formula; space group; functional; remark; formation energy [eV per atom]
orthorhombic Ge1 Se1 Te3 Zr1; Cmc2₁, orthorhombic; r2SCAN+D3(BJ)-ATM; doubtful: it includes the strain energy of another functional's geometry; -0.70